compound & space group & system & functional & result \\
\hline
BiSeCl (bismuth selenochloride) & Pnma, no. 62 & - & hybrid DFT (HSE06) & computed E_g 2.41 eV \\
BaHfSe3 & Pnma & - & DFT (r2SCAN) & formation energy per atom -1.93 eV per atom \\
MnFe3Ga & P21/m, no. 11 & (001) surface plane & DFT (r2SCAN) & γ_surf 1.97 J m⁻² \\
Ti4Sn2O9 & P321 & - & DFT (r2SCAN) & formation energy per atom -2.73 eV per atom \\
InAlS2 & C2/c, no. 15 & - & r²SCAN+rVV10 & incompressibility 26 GPa \\
TbMnSi & P4/nmm, no. 129 & (103) surface plane & DFT (r2SCAN) & γ_surf 1.59 J m⁻² \\
Hf4Ti2TlPbB10 & P3m1, no. 156 & - & a learned potential, on slabs that it relaxed and DFT didn't & area-weighted surface energy of the Wulff shape (MLIP-relaxed slabs, no DFT relaxation) 1.20 J m⁻²; Wulff area fraction of the main facet family from slabs relaxed with a machine-learning potential but not with DFT 71 %; flatness of the equilibrium crystal shape from slabs relaxed with a machine-learning potential rather than DFT 4.78; Wulff shape elongation (MLIP-relaxed slabs, no DFT relaxation) 1; Wulff particle sphericity Ψ (surface slabs relaxed by a machine-learning force field, not DFT) 0.63 \\
BaSi2O5 (barium disilicate) & P3121, no. 152 & (10-10) surface plane & DFT (r2SCAN) & ionisation energy 6.03 eV \\
Ba4GeSe2 & I-42d, no. 122 & - & DFT (r2SCAN) & mean atomic volume 36.0 Å3/atom \\
CrFeCo3RhSi2 & Pmm2, no. 25 & - & DFT (r2SCAN) & mean atomic volume 11.6 Å3/atom \\
Sc6Hf2N7 & P-1, no. 2 & - & DFT (r2SCAN) & formation energy per atom -2.03 eV per atom \\
Ba2Al8S13 & Pm, no. 6 & (110) surface plane & DFT (r2SCAN) & γ_surf 0.52 J m⁻² \\